Computed values

unsupported 6-cation-layer (111) slab cleaved from ferroelectric o-Hf0.5Zr0.5O2 (Pca21), polar axis c, Hf and Zr in alternate planes, with 1 × (OH⁻ added on the positive face and H⁺ added on the negative face), doped with 1 Ti for Hf per 45 Å² cell, dopants in the outermost cation layer at the polarization's positive face by r2SCAN on r2SCAN+rVV10 geometries (remark: not checked against measurements; sensitive to the arrangement of H) => dopant-induced shift in the vacuum-level step ΔE_vac (P+ surface minus P− surface) 0.09 eV
a free-standing (111) film of 6 cation layers cut from polar orthorhombic (Pca21) ZrO2, polar axis c, with 1 × (OH⁻ added on the positive face and H⁺ added on the negative face), doped with 1 Ti for Zr per 46 Å² cell, dopants in the middle layers by PBEsol on r2SCAN+rVV10 geometries (remark: not checked against measurements; sensitive to the arrangement of H; its sign can depend on which middle layer the dopants took) => dopant-induced shift in the vacuum-level step ΔE_vac (P+ surface minus P− surface) 0.00 eV
unsupported 6-cation-layer (001) slab cleaved from ferroelectric o-ZrO2 (Pca21), polar along c, 1×2 in-plane supercell, 2 ion pairs adsorbed (OH⁻ on the positive side, H⁺ on the negative side), 1 substitutional barium on zirconium sites and 1 oxygen vacancy per 53 Å² supercell, dopants in the cation plane nearest the negative polar surface by r2SCAN on r2SCAN+rVV10 geometries (remark: not checked against measurements; includes a lasting rearrangement of the host; sensitive to the arrangement of H) => dopant-induced shift in the vacuum-level step ΔE_vac (P+ surface minus P− surface) -0.57 eV
a free-standing (101) film of 6 cation layers cut from tetragonal (P42/nmc) ZrO2, indexed on a 3.6 × 3.6 × 5.2 Å cell, with 2 H2O taken up on each face, doped with 1 La for Zr and 1 interstitial H per 45 Å² cell, dopants in the second cation layer by r2SCAN on r2SCAN+rVV10 geometries (remark: not checked against measurements; sensitive to the arrangement of H) => ΔE_vac(doped) − ΔE_vac(undoped) with ΔE_vac taken as dopant-side face minus far face 0.04 eV
a free-standing (111) film of 6 cation layers cut from polar orthorhombic (Pca21) ZrO2, polar axis c, 1×2 cell, with 2 × (OH⁻ added on the positive face and H⁺ added on the negative face), doped with 2 Y for Zr and 1 O vacancy per 92 Å² cell, dopants in the middle layers by r2SCAN on r2SCAN+rVV10 geometries (remark: not checked against measurements; sensitive to the arrangement of H; its sign can depend on which middle layer the dopants took) => dopant-induced shift in the vacuum-level step ΔE_vac (P+ surface minus P− surface) -0.35 eV
unsupported 6-cation-layer (111) slab cleaved from ferroelectric o-HfO2 (Pca21), P ∥ c, 1 OH⁻ (positive face) and 1 H⁺ (negative face) per 45 Å² cell, with 2 Al in place of Hf and 1 missing O, dopants in the −P face's outermost cation layer by r2SCAN on r2SCAN+rVV10 geometries (remark: not checked against measurements; includes a lasting rearrangement of the host; sensitive to the arrangement of H) => dopant-induced shift in the vacuum-level step ΔE_vac (P+ surface minus P− surface) -0.95 eV
isolated AlN(0001) slab of 7 cation planes built from the P6_3mc wurtzite phase, 2 × 2, OH⁻ and H⁺ adsorbed on the positive and negative faces respectively, 3 of each per cell, 1 Sc for Al per 33 Å² cell in the outermost cation layer on the negative side by LDA on r2SCAN+rVV10 geometries (remark: not checked against measurements; sensitive to the arrangement of H) => dopant-induced shift in the vacuum-level step ΔE_vac (P+ surface minus P− surface) -0.11 eV